Computed values

formula & symmetry & system & functional & result & experimental value \\
\hline
MoZrSe4 & - & sheet & PW91 & E$_{vac}$ − E$_F$ 5.68 eV & - \\
6H-zinc sulphide & P6$_3$mc, #186 & - & PBE & unit-cell parameter a 3.849 Å; c-axis lattice parameter 18.88 Å; mass per unit volume 4.007 g/cm³; nearest-neighbor distance averaged over all atoms 2.358 Å & a = 3.82, c = 18.71 Å (6H), density = 4.099 g/cm³ (6H) \\
Mg$_2$CdZnO$_4$ (magnesium cadmium zinc oxide) & Pm, #6 & - & PBE & shortest Zn–neighbor distance in the first coordination shell 1.988 Å; longest Zn bond length in the first coordination shell 2.047 Å & - \\
Nd$_3$Mn$_8$Ge$_4$ (neodymium manganese germanide) & P6$_3$mc, #186 & - & PBE & volume per atom 16.9 A^3/atom & - \\